Calculated properties

monoclinic SrMnOSe (#11)
functional: r2SCAN meta-GGA
electron band mass: 0.35 m0

triclinic Sc(OH)Br2·5H2O (#2)
functional: r2SCAN+rVV10
electron band mass: 2.40 m0

triclinic LiAg4F7 (#1)
functional: r2SCAN meta-GGA
electron band mass: 17.00 m0

tetragonal ZnAl2S4 (#82)
functional: r2SCAN meta-GGA
electron band mass: 0.46 m0

InSCl (P21/c)
functional: r2SCAN+rVV10
electron band mass: 0.37 m0

monoclinic MgFeAs2O7 (#14)
functional: r2SCAN+U
electron band mass: 0.44 m0

triclinic TlFeSbF6 (#1)
functional: r2SCAN+U
electron band mass: 0.91 m0

triclinic C32H22O2 (#2)
functional: r2SCAN+rVV10
electron band mass: 2.20 m0